According to transition-state theory on rev-vdW-DF2//r2SCAN+rVV10, the reaction O-H* + Ru(EtCp)(NC4H4) → O-Ru(EtCp)* + pyrrole (Ru(EtCp)(NC4H4) = (ethylcyclopentadienyl)(pyrrolyl)ruthenium) on hydroxylated monoclinic ZrO2(-111), with 4.5 bridging OH per nm² (1.33 nm² cell, gas at 10 Pa) (remark: this method missed its lab check on sticking probabilities; a higher saddle may lie on the way; a lower path may exist) has an Arrhenius activation energy of the surface reaction starting from the adsorbed state at 250 °C of 1.49 eV, a log10 of the rate constant from the adsorbed state in s⁻¹ at 250 °C of -0.3, a log10 of the rate constant of the reverse reaction in s⁻¹ at 250 °C of 3.9 and a log10 of the fraction of impinging molecules that react at 250 °C of -6.4.
According to RPBE//rev-vdW-DF2, H adsorbed on the Al/Ni-terminated (110) surface of NiAl with 8.5 preadsorbed O atoms per nm² (slab cell with a surface area of 0.94 nm²) (remark: the same calculation in rev-vdW-DF2 missed its lab check on clean surfaces) has a formation energy referenced to gas-phase H2 of 0.16 eV and an E_ads − E_ads(clean surface), positive if weaker of 0.34 eV.
At the r2SCAN+rVV10 level, one CO molecule in amorphous SiO2 (OH/Si = 1/6, modeled as Si36O75H6) (at the saddle point, passing through a ring of 12 Si and 12 O at one cell's bottleneck, centered 0.5 Å from the nearest atom of the glass before gas insertion, closest approach C to H 2.50 Å) (remark: the glass is a bond-switching model; the top is approximate, as no saddle converged) shows a total Bader charge of the molecule of 0.00 e, a molecular bond distance d_mol of 1.135 angstrom, a maximum displacement d_max of any glass atom of 3.12 angstrom and a strain energy of the glass network of 0.74 eV.
At the r2SCAN+rVV10 level, lanthanum-doped wurtzite Ga0.75Sc0.25N (2.08% of cation sites) (stress-free, Ga35Sc12LaN48 SQS supercell, one configuration) (remark: not checked against measurements) shows a static relative permittivity ε_r normal to c at constant strain of 10.81 and a static dielectric tensor component ε_33 at fixed strain of 13.10.
At the ωB97M-V//r2SCAN+rVV10 level, the reaction O-H* + TiCl4 → O-TiCl3* + HCl at a full inhibitor layer of acetic acid (bound by AcOH + OH* → C2H3O2* + H2O; 3.4 per nm²) on amorphous SiO2 with 4.1×10¹⁴ OH/cm² (in-plane cell area 1.45 nm²) (remark: not checked against measurements; one patch of a glass that a learned potential made; the slab has a lower form) shows a transition-state energy referenced to the reactants at infinite separation of 0.55 eV, an energy barrier with respect to the adsorbed state of 1.42 eV, a ΔE_rxn (separated reactants → adsorbed products) of -0.13 eV and a reaction energy from the separated reactants to the separated products of 0.02 eV.
According to ωB97M-V//ωB97X-D3(BJ), the gas-phase dissociation HfPh(OMe)3 → HfPh(OMe)2 + OCH3 (remark: not checked against measurements) has a ΔE_diss(0 K) of 5.35 eV.
According to ωB97M-V//ωB97X-D3(BJ), gaseous HfCl2(NH3) (name: amminedichlorohafnium) (remark: spin-contaminated) has a Hf 6s character of the orbital vacated on vertical ionization of 45 %, a Hf 5d character of the orbital vacated on vertical ionization of 44 %, a fraction of the orbital vacated by vertical ionization not spanned by the occupied free-atom shells of 6 % and an RMS radius of the vertically ionized orbital of 1.8 angstrom.
According to DFT-LDA, Ce-alloyed polar Pca2₁ HfO2 with Ce on 3.12% of cation sites (at zero stress, one Hf31CeO64 SQS realization, spatially uniform switching, roles of polar and spacer layers exchanged) (remark: the same calculation in r2SCAN+rVV10 missed its lab check; another path to the same state is lower; real films switch at far lower fields) has a homogeneous-switching coercive field from the path's steepest slope, forward of 21.7 MV/cm and an intrinsic coercive field from max. dE/dP along the path, backward switching of 21.7 MV/cm.
According to HSE06 on r2SCAN geometries, an O atom (bonded to 3 Ga; 3.27 Å from the defect) at an O vacancy holding one H (charge -1; as H on metal; the missing O was bonded to 2 Ga and 1 Zn; nearest metals Ga at 1.4 Å, Zn at 1.5 Å, Ga at 2.1 Å, Zn at 3.1 Å and Ga at 3.3 Å) in amorphous Ga-Zn oxide (Ga:Zn = 2:1) (remark: such values missed their lab check; a learned potential made the glass; metals trap two of the electrons, and in HSE06 such forms are almost never as stable as charge +1) has a C_Q(¹⁷O) of 5.66 MHz.
At the r2SCAN meta-GGA level, N on Si's site next to interstitial O in diamond cubic Si (Fd-3m) (charge -1, C1 symmetry, local vibrational mode: the 2nd highest of 4) shows a Δω_harm (¹⁴N → ¹⁵N at the defect N) of -20.1 cm^-1.
At the HSE06 hybrid DFT level, an N dangling bond (backed by two Si) near the interface of Si4O5N2 on Si(001) (4.6 Å into the amorphous Si4O5N2 from interface 2, total charge 0, reaction: N-H + H′2 → N-H′ + HH′) (remark: one path at one site in one model; the reactants have a lower arrangement; not checked against measurements) shows an energy barrier from the initial state to the transition state of 3.13 eV and a reaction energy ΔE_r (E_FS − E_IS) of 0.00 eV.
At the ωB97X-D3(BJ) level, gaseous NbOF⁺ (doublet, cation of: fluorooxoniobium) shows a R_Nb–O of 1.642 angstrom, a R_Nb–F of 1.848 angstrom and a ∠F–Nb–O of 115 °.